Computed values

Formula & Space group & Method & Result \\
\hline
LaFAt2 & R3m & rev-vdW-DF2 & elastic constant C33 28.96 GPa; elastic constant C44 6.53 GPa; ν (Hill average) 0.285 \\
Pd6Cu2B & Fm-3m & DFT-HSE06 & electronic density of states near the Fermi level (within about 0.2 eV) 0.267 states/eV per atom \\
Ga4Al3N7 & R3m & PET-OMAD-S (machine-learned potential) & E_f -0.68 eV per atom \\
Hf2Rh3 & I4/mmm & DFT-PBEsol & lattice constant a 3.279 Å; c-axis length 15.07 Å; density 13.64 g/cm3; mean nearest-neighbour distance 2.677 Å \\